compound & space group & system & method & volume [Å³/atom] \\
\hline
Ca2Ti2As2OCl2 & I4/mmm & biaxial ε_∥ = -0.75%, (001) plane & PBEsol & 18 \\
strontium pyroantimonate & Cmcm & - & r2SCAN & 14 \\